We ran HSE06 on r²SCAN geometries on an O atom (bonded to 2 In and 1 Ga; 3.18 Å from the defect) at interstitial H (charge +1; as a hydroxyl; nearest metals Ga at 2.4 Å, In at 2.7 Å, Zn at 2.9 Å, In at 2.9 Å and Zn at 3.2 Å) in reduced-density amorphous InGaZnO₄ (ρ = 4.75 g cm⁻³) (remark: such values missed their lab check; a learned potential made the glass) and found that its ¹⁷O NMR quadrupolar coupling parameter C_Q is 5.47 MHz.